Computed values

TiGeO<sub>4</sub> (#65), temperature: 300, grain: 20
functional: Boltzmann equation in r2SCAN
mean lattice thermal conductivity at 300 K by the Boltzmann equation in r2SCAN: 19.43 W/(m K)
lattice thermal conductivity in its worst direction at 300 K by the Boltzmann equation in r2SCAN: 12.87 W/(m K)
ratio of the best direction's lattice thermal conductivity to the worst's at 300 K by the Boltzmann equation in r2SCAN: 2.28
mean width of the phonons, as a share of their frequency, at 300 K by the Boltzmann equation in r2SCAN: 2.3 %
share of the lattice thermal conductivity that is tunnelling between modes at 300 K by the Boltzmann equation in r2SCAN: 2 %
lattice thermal conductivity in r2SCAN at 300 K in grains of 20 nm: 8.6 W/(m K)